crystal & symmetry & method & calculated band gap [eV] \\
\hline
CoZrF6 & R-3 & DFT-HSE06 & 4.87 \\